Relaxed structures from a DFT study of these cases:
- Hf in place of one Zr atom 1.1 Å below the Si-terminated ZrSi2(021) surface; axes c < a < b
- Hf in place of one Zr atom 4.3 Å below the Si-terminated ZrSi2(021) surface; axes c < a < b
- Hf in place of one Zr atom 4.6 Å below the Si-terminated ZrSi2(021) surface; axes c < a < b

They can include metastable forms, forms that only their symmetry keeps from distorting, and reference structures, such as a clean host or a free molecule. Many lattices were held, and may come from another functional. Learned potentials proposed many of the starting structures, and made any amorphous part.

A slab (1 Hf, 32 Si and 15 Zr atoms), relaxed in rev-vdW-DF2 with the first 16 atoms held:
48
Lattice="8.4584 0 0 -1.6152 7.2137 0 0 0 25.7" pbc="T T F"
Si 7.926 1.775 5.5
Si 7.119 5.381 5.5
Si 4.59 1.028 5.852
Si 3.782 4.634 5.852
Zr 1.922 0.43 6.544
Zr 1.115 4.037 6.544
Zr 6.049 3.248 6.8
Zr 5.241 6.855 6.8
Si 3.381 2.651 7.493
Si 2.574 6.258 7.493
Si 0.045 1.904 7.844
Si -0.763 5.511 7.844
Si 6.331 1.417 8.789
Si 5.524 5.024 8.789
Si 2.995 0.67 9.141
Si 2.187 4.277 9.141
Zr 0.325 0.073 9.842
Zr -0.482 3.68 9.842
Zr 4.459 2.894 10.144
Zr 3.652 6.5 10.144
Si 1.799 2.298 10.795
Si 0.992 5.905 10.796
Si 6.898 1.547 11.132
Si 6.091 5.154 11.132
Si 4.766 1.069 12.142
Si 3.959 4.677 12.142
Si 1.395 0.313 12.454
Si 0.587 3.921 12.454
Zr 6.386 3.328 13.115
Zr 5.579 6.934 13.113
Zr 2.873 2.541 13.413
Zr 2.067 6.148 13.412
Si 0.2 1.942 14.08
Si -0.607 5.549 14.084
Si 5.4 1.212 14.511
Si 4.592 4.824 14.513
Si 3.218 0.725 15.402
Si 2.412 4.33 15.403
Si 7.421 3.556 15.812
Si 6.608 7.169 15.815
Zr 4.716 2.955 16.465
Zr 3.898 6.563 16.48
Hf 1.275 2.181 16.617
Zr 0.47 5.79 16.648
Si 7.157 1.601 17.34
Si 6.325 5.201 17.327
Si 3.399 0.79 17.739
Si 2.602 4.35 17.738

A slab (1 Hf, 32 Si and 15 Zr atoms), relaxed in rev-vdW-DF2 with the first 16 atoms held:
48
Lattice="8.4584 0 0 -1.6152 7.2137 0 0 0 25.7" pbc="T T F"
Si 7.926 1.775 5.5
Si 7.119 5.381 5.5
Si 4.59 1.028 5.852
Si 3.782 4.634 5.852
Zr 1.922 0.43 6.544
Zr 1.115 4.037 6.544
Zr 6.049 3.248 6.8
Zr 5.241 6.855 6.8
Si 3.381 2.651 7.493
Si 2.574 6.258 7.493
Si 0.045 1.904 7.844
Si -0.763 5.511 7.844
Si 6.331 1.417 8.789
Si 5.524 5.024 8.789
Si 2.995 0.67 9.141
Si 2.187 4.277 9.141
Zr 0.325 0.074 9.844
Zr -0.481 3.68 9.843
Zr 4.458 2.893 10.143
Zr 3.651 6.5 10.144
Si 1.801 2.299 10.8
Si 0.991 5.906 10.795
Si 6.894 1.547 11.131
Si 6.088 5.153 11.131
Si 4.756 1.073 12.138
Si 3.951 4.669 12.137
Si 1.398 0.32 12.456
Si 0.592 3.917 12.456
Zr 6.388 3.328 13.11
Zr 5.578 6.935 13.11
Hf 2.867 2.54 13.405
Zr 2.065 6.148 13.406
Si 0.206 1.944 14.078
Si -0.607 5.55 14.079
Si 5.391 1.218 14.498
Si 4.585 4.817 14.498
Si 3.211 0.729 15.39
Si 2.407 4.325 15.39
Si 7.414 3.56 15.813
Si 6.605 7.165 15.812
Zr 4.71 2.957 16.455
Zr 3.9 6.563 16.453
Zr 1.278 2.183 16.639
Zr 0.473 5.791 16.643
Si 7.131 1.595 17.322
Si 6.324 5.202 17.323
Si 3.427 0.775 17.728
Si 2.62 4.378 17.729

A slab (1 Hf, 32 Si and 15 Zr atoms), relaxed in rev-vdW-DF2 with the first 16 atoms held:
48
Lattice="8.4584 0 0 -1.6152 7.2137 0 0 0 25.7" pbc="T T F"
Si 7.926 1.775 5.5
Si 7.119 5.381 5.5
Si 4.59 1.028 5.852
Si 3.782 4.634 5.852
Zr 1.922 0.43 6.544
Zr 1.115 4.037 6.544
Zr 6.049 3.248 6.8
Zr 5.241 6.855 6.8
Si 3.381 2.651 7.493
Si 2.574 6.258 7.493
Si 0.045 1.904 7.844
Si -0.763 5.511 7.844
Si 6.331 1.417 8.789
Si 5.524 5.024 8.789
Si 2.995 0.67 9.141
Si 2.187 4.277 9.141
Zr 0.324 0.072 9.841
Zr -0.483 3.679 9.841
Zr 4.46 2.894 10.143
Zr 3.654 6.5 10.145
Si 1.799 2.298 10.791
Si 0.992 5.906 10.792
Si 6.902 1.552 11.135
Si 6.097 5.15 11.135
Si 4.771 1.075 12.141
Si 3.966 4.672 12.141
Si 1.394 0.313 12.452
Si 0.58 3.919 12.452
Hf 6.391 3.327 13.11
Zr 5.579 6.934 13.109
Zr 2.871 2.54 13.404
Zr 2.067 6.146 13.404
Si 0.193 1.946 14.074
Si -0.611 5.541 14.073
Si 5.405 1.221 14.502
Si 4.601 4.817 14.504
Si 3.221 0.724 15.394
Si 2.415 4.33 15.395
Si 7.411 3.556 15.804
Si 6.605 7.164 15.809
Zr 4.709 2.954 16.46
Zr 3.902 6.562 16.455
Zr 1.276 2.182 16.636
Zr 0.469 5.787 16.633
Si 7.13 1.594 17.321
Si 6.324 5.198 17.321
Si 3.424 0.769 17.731
Si 2.616 4.378 17.732
